With HSE06 + SOC, we obtain for holes in the valence band of beta-NOTa [P21/c] a thermoelectric power at 900 K and a carrier density of 1e+18 cm⁻³ of 839 μV K⁻¹, a thermoelectric power at 900 K and a carrier density of 1e+19 cm⁻³ of 641 μV K⁻¹, a thermoelectric power at 900 K and a carrier density of 1e+20 cm⁻³ of 443 μV K⁻¹ and a thermoelectric power at 900 K and a carrier density of 1e+21 cm⁻³ of 248 μV K⁻¹.